Calculated properties

Q: What does r2SCAN meta-GGA give for As1 Mg1 Na1 (space group No. 129)?
A: The lattice thermal conductivity along the c axis at 300 K (BTE, r2SCAN) is 1.50 W/(m K).